B2 CoHf; GGA-PBE (remark: not the ground state; doubtful); density of states N(E) averaged over approximately E_F ± 0.2 eV 0.863 states/eV per atom; spin polarization around the Fermi energy -1.60 %; max. atomic spin moment m_s 0.925 μB
C3GeSi4 in Cm, (0 1 0) slab, film 4.8 angstroms in thickness; revPBE; work function 4.80 eV